DFT results

1. pyrite-type copper diselenide(110) slab, 4.4 Å film: PBE mean distance to the nearest neighbour 2.361 Å, distance between the film's outermost nuclei 4.066 Å, shortest distance between two atoms 2.340 Å
2. huebnerite manganese tungstate(001) slab, 5.0 Å film: PBEsol mean distance to the nearest neighbour 1.821 Å, distance between the film's outermost nuclei 4.274 Å, shortest distance between two atoms 1.787 Å
3. AlCu(101̄0) slab [No. 166], 5.6 Å film: PBEsol mean distance to the nearest neighbour 2.487 Å, distance between the film's outermost nuclei 4.767 Å, shortest distance between two atoms 2.444 Å
4. Mg2Zn3S5 [R3m], (11-20) surface, 7.7 Å film: PBEsol mean distance to the nearest neighbour 2.302 Å, distance between the film's outermost nuclei 6.342 Å, shortest distance between two atoms 2.233 Å